DFT results

H–Ge(100)(2×1) with one Ge–H bond per dimer atom, band of the antisymmetric deformation of CH3 bonded to C (mixed with the scissor of CH2 bonded to C and N; 5 modes per cell) at the reacting site after the step Ge-H* + Hf(NEtMe)4 → Ge-Hf(NEtMe)3* + HNEtMe, slab model with a cell area of 1.3 nm² | r2SCAN+rVV10 (remark: the product may have lower forms) | position of the band's lowest-lying mode in the harmonic approximation: 1472 cm-1 | highest harmonic frequency in the band: 1491 cm-1
an isolated pair of neutral Na and Ge atoms, lowest electronic state found, spin-unrestricted | scalar-relativistic r2SCAN | Nα − Nβ at R = 0.45 Å: 1 | Nα − Nβ at R = 0.5 Å: 1 | Nα − Nβ at R = 0.6 Å: 1 | Nα − Nβ at R = 0.7 Å: 1 | Nα − Nβ at R = 0.8 Å: 1 | Nα − Nβ at R = 0.9 Å: 1
Si_3≡Si• defect near the interface of the HfO2/SiO2/Si(001) stack, 0.4 Å into the Si from interface 1, the upper (001) face of Si against SiO2, total charge +1, reaction: Si-H → bare Si + H in a nearby bond | r2SCAN + harmonic transition-state theory (remark: one path at one site in one model; the products have a lower arrangement; only H's modes are counted; no tunnelling; the same calculation in HSE06 missed its lab check) | reverse-rate isotope ratio, H over D, at T = 125 °C: 2.0 | reverse-rate isotope ratio, H over D, at T = 400 °C: 1.6
Ti_6 cluster adsorbed on bare tetragonal W2N(001) adopting the β-Mo2N structure, putative global minimum, unreacted with the surface | r2SCAN+rVV10 (remark: this method missed its lab check; a larger cell may hold a lower, longer shape; rests on an intact structure that is metastable against reacting with the surface; the slab's magnetism may be an artefact; the surface is metastable, as it has a lower form) | island binding energy per atom with respect to well-separated adatoms (> 0 if bound): 0.48 eV | binding energy of one atom to the rest of the adsorbed cluster, relative to an isolated adatom (positive if bound): 0.78 eV | energy per atom above the bulk-metal reference: -0.35 eV | average binding energy per atom of the supported cluster, free-atom reference (positive = bound): 5.22 eV | reaction energy for dissociation into adsorbed fragments of 4 and 2 atoms: 0.99 eV | reaction energy for dissociation into adsorbed fragments of 3 and 3 atoms: 1.73 eV